Calculated properties

We ran rev-vdW-DF2 on the band of the Zn-O stretch of OH bonded to Zn (mixed with the Zn-O stretch of O bonded to Si and Zn; motion of the slab's own bonds; one mode per cell) at the reacting site before the step Zn-O-H* + Hf(NMe2)4 → Zn-O-Hf(NMe2)3* + HNMe2 (earlier: ZnMe2 binds at O-H and loses Me as CH4, then H2O replaces the grafted group's Me with OH, releasing CH4) on α-cristobalite SiO2(101) with 4.9 single silanols per nm² (1.6 nm² cell) (remark: not checked against measurements; less sure, as it couples to atoms that were held) and found that its IR intensity per cell with the field normal to the surface is 3.6 km/mol.